r²SCAN ΔSCF on r²SCAN+rVV10 geometries gives an O atom (in C5H12AlO; bonded to C and Al, and to 2 Ta of the surface) of reacted AlMe2(OiPr) (split into C5H12AlO (on Ta) and H (on Ta)) on bare Ta(110) surface (areal coverage of 0.81 per square nanometer) (remark: its lab check passed, but had no case like this; other products may be lower) a BE(O 1s) relative to the Fermi edge with single-line experimental calibration of 532.19 eV.